tetragonal (P42/nmc) Hf0.5Zr0.5O2 with Ce on 6.25% of the cation sites, clamped to the polar phase's (001) plane at -3% biaxial strain, in its own lowest orientation, one quasi-random Hf15Zr15Ce2O64 cell | GGA-PBEsol (remark: not checked against measurements) | shortest pseudocubic lattice parameter: 4.909 Å | intermediate-length cell edge in the pseudocubic setting: 5.103 Å | largest pseudocubic lattice parameter: 5.235 Å
non-polar orthorhombic (Pbcn) HfO2 with uncompensated vacancies on 3.12% of the O sites, Hf32O62 cell, energetically most favorable orientation of this phase when held to the polar phase's (001) plane at 0% equibiaxial strain | r2SCAN+rVV10 (remark: not checked against measurements) | shortest pseudocubic lattice parameter: 5.015 Å | intermediate-length cell edge in the pseudocubic setting: 5.230 Å | largest pseudocubic lattice parameter: 5.585 Å
antipolar orthorhombic (Pbca) Hf0.5Zr0.5O2 with Sc on 6.25% of the cation sites and compensating vacancies on 1.56% of the O sites, clamped to the polar phase's (001) plane at -3% biaxial strain, in its own lowest orientation, one quasi-random Hf15Zr15Sc2O63 cell | r²SCAN (remark: not checked against measurements) | shortest pseudocubic lattice parameter: 4.899 Å | intermediate-length cell edge in the pseudocubic setting: 5.099 Å | largest pseudocubic lattice parameter: 5.292 Å
Zn-doped, O-deficient tetragonal Hf0.5Zr0.5O2 (P42/nmc) with Zn on 3.12% of cation sites and compensating vacancies on 1.56% of O sites, εxx = εyy = -2% referred to the polar phase's (111) plane, this phase's own lowest-energy orientation, one SQS realization, Zr16Hf15ZnO63 | DFT-LDA (remark: not checked against measurements; the tetragonal cell is distorted, and is tetragonal only on average) | shortest pseudocubic lattice parameter: 5.020 Å | intermediate-length cell edge in the pseudocubic setting: 5.028 Å | largest pseudocubic lattice parameter: 5.141 Å
Ge-doped monoclinic ZrO2 (P21/c) with 6.25% of cation sites substituted, εxx = εyy = -1% referred to the polar phase's (111) plane, this phase's own lowest-energy orientation, one SQS realization, Zr30Ge2O64 | GGA-PBEsol (remark: not checked against measurements; the monoclinic phase is strongly distorted) | shortest pseudocubic lattice parameter: 5.056 Å | intermediate-length cell edge in the pseudocubic setting: 5.156 Å | largest pseudocubic lattice parameter: 5.370 Å
antipolar orthorhombic (Pbca) ZrO2 with Ba on 3.12% of the cation sites and compensating vacancies on 1.56% of the O sites, clamped to the polar phase's (111) plane at +2% biaxial strain, in its own lowest orientation, one quasi-random Zr31BaO63 cell | DFT-LDA (remark: not checked against measurements) | shortest pseudocubic lattice parameter: 5.052 Å | intermediate-length cell edge in the pseudocubic setting: 5.100 Å | largest pseudocubic lattice parameter: 5.274 Å
antipolar Pbca-Hf0.5Zr0.5O2 with 3.12% of the host cations replaced by calcium and 1.56% of the oxygen sites left vacant to compensate, εxx = εyy = -2% referred to the polar phase's (001) plane, this phase's own lowest-energy orientation, one SQS realization, Zr16Hf15CaO63 | GGA-PBEsol (remark: not checked against measurements) | shortest pseudocubic lattice parameter: 4.938 Å | intermediate-length cell edge in the pseudocubic setting: 5.140 Å | largest pseudocubic lattice parameter: 5.250 Å
antipolar orthorhombic (Pbca) HfO2 doped with 6.25 cat.% Ce, εxx = εyy = -2% referred to the polar phase's (001) plane, this phase's own lowest-energy orientation, one SQS realization, Hf30Ce2O64 | GGA-PBEsol (remark: not checked against measurements) | shortest pseudocubic lattice parameter: 4.944 Å | intermediate-length cell edge in the pseudocubic setting: 5.142 Å | largest pseudocubic lattice parameter: 5.244 Å